1. Ru(0001) with 1 ML of H in fcc sites, N atom (in C11H24N3Zr, which has no bond to the surface; bonded to 2 C and Zr; one of 2 alike) of reacted ZrCp(NMe2)3 (turned into C11H24N3Zr (with H from the slab, with no bond to the surface)), adsorbed at a surface density of 0.99 × 10¹⁴ per cm²: RPBE ΔSCF on r²SCAN+rVV10 geometries (remark: its lab check passed, but had no case like this; other products may be lower; the hole is probably overscreened in this small cell; a charge-transfer final state, so the main line may lie higher) Fermi-referenced N 1s XPS binding energy calibrated to a single measured peak 399.22 eV
2. β-Si$_{3}$N$_{4}$(0001) surface with 6.0 NH$_{2}$ and 6.0 NH groups per nm², N atom (in C7H14HfN3; bonded to 2 H, N and Hf; donating an H bond to N) of the adsorbed product of the step N-Hf(C5H5)(NMe2)2* + N2H4 → N-Hf(C5H5)(NMe2)(NHNH2)* + HNMe2 (earlier: HfCp(NMe2)3 binds at N-H and loses NMe2 as HNMe2), adsorbed at a surface density of 0.67 × 10¹⁴ per cm²: r²SCAN ΔSCF on r²SCAN+rVV10 geometries (remark: its lab check passed, but had no case like this; the product may have lower forms) N 1s core-level binding energy (CLBE, from the surface's pre-adsorption vacuum level, aligned to one measured peak) 404.65 eV, N 1s core-level shift with respect to the substrate line 4.23 eV, initial-state N 1s chemical shift referenced to the substrate signal 3.34 eV, ΔBE_final(N 1s) vs. substrate peak 0.89 eV
3. ($\bar{1}$11)-oriented monoclinic HfO$_{2}$ after surface hydroxylation (2.3 × 10¹⁴ terminal and 2.3 × 10¹⁴ bridging OH groups/cm²), N atom (in C2H6HfN; bonded to 2 C and Hf) of the adsorbed product of the step O-H* + (O)2Hf(NMe2)2* → (O)3Hf(NMe2)* + HNMe2 (earlier: Hf(NMe2)4 binds at O-H and loses NMe2 as HNMe2, then the grafted group loses NMe2 as HNMe2 to another O-H), adsorbed at a surface density of 0.76 × 10¹⁴ per cm²: HSE06 ΔSCF on r²SCAN+rVV10 geometries (remark: its lab check passed, but had no case like this; the product may have lower forms) N 1s core-level binding energy (CLBE, from the surface's pre-adsorption vacuum level, aligned to one measured peak) 402.53 eV
4. amorphous SiO$_{2}$ bearing 4.1 silicon-bound CH$_{3}$ groups per square nanometer, N atom (bonded to 3 C; one of 2 alike) of intact adsorbed 1,3-dimethylimidazol-2-ylidene, adsorbed at a surface density of 0.69 × 10¹⁴ per cm²: r²SCAN ΔSCF on r²SCAN+rVV10 geometries (remark: its lab check passed, but had no case like this; one small patch, and a learned potential made the glass) N 1s core-level binding energy (CLBE, from the surface's pre-adsorption vacuum level, aligned to one measured peak) 406.55 eV